First-principles data

cubic In2O3, defect pair of a Hf substitutional on In and a native O interstitial, charge 0, spin 1/2, on the In site with 6 O at a mean 2.19 Å, about C1 symmetry, nucleus: In with 6 O at 2.12 to 2.27 Å, 2.58 Å from the atom with the most spin
functional: hybrid DFT (HSE06)
remark: this charge is never the stable one; the isotropic part lacks core polarization
isotropic ¹¹⁵In hyperfine coupling a: -83.5 MHz
axial ¹¹⁵In hyperfine coupling b (A∥ = a + 2b): 2.76 MHz

zinc-blende InP [No. 216], defect pair of a Mg substitutional on In and a P-on-In antisite, charge 0, spin 1/2, about C1 symmetry, nucleus: In with 4 P at 2.54 to 2.61 Å, 6.46 Å from the atom with the most spin
functional: DD-PBE0 on HSE06 geometries
remark: the isotropic part lacks core polarization
isotropic ¹¹⁵In hyperfine coupling a: 141 MHz
axial ¹¹⁵In hyperfine coupling b (A∥ = a + 2b): 6.69 MHz

monoclinic HfO2, defect pair of an In substitutional on Hf and a Ta substitutional on Hf, charge -1, spin 1/2, about C1 symmetry, nucleus: In with 7 O at 2.11 to 2.41 Å, part of the defect, 3.27 Å from the atom with the most spin
functional: hybrid DFT (HSE06)
remark: the isotropic part lacks core polarization
isotropic ¹¹⁵In hyperfine coupling a: 188 MHz
axial ¹¹⁵In hyperfine coupling b (A∥ = a + 2b): 1.09 MHz

indium gallium zinc oxide InGaZnO4 [No. 10], Os substitutional on Ga, Ga and Zn ordered in rows, charge 0, spin 3/2, about Cs symmetry, nucleus: In with 6 O at 2.14 to 2.24 Å, 3.63 Å from the atom with the most spin, mean of 2 alike
functional: r²SCAN on HSE06 geometries
remark: rough, as it's sensitive to the k-mesh; the isotropic part lacks core polarization
isotropic ¹¹⁵In hyperfine coupling a: 16.8 MHz
axial ¹¹⁵In hyperfine coupling b (A∥ = a + 2b): 1.03 MHz

rutile SnO2, defect pair of an In substitutional on Sn and an In substitutional on Sn, charge +1, spin 3/2, about C1 symmetry, nucleus: In with 6 O at 2.07 to 2.30 Å, part of the defect, 2.29 Å from the atom with the most spin
functional: r²SCAN on HSE06 geometries
remark: a lower, rearranged state exists; a state with opposed spins is lower; the ground state is unsure; the isotropic part lacks core polarization
isotropic ¹¹⁵In hyperfine coupling a: -36.9 MHz
axial ¹¹⁵In hyperfine coupling b (A∥ = a + 2b): -0.67 MHz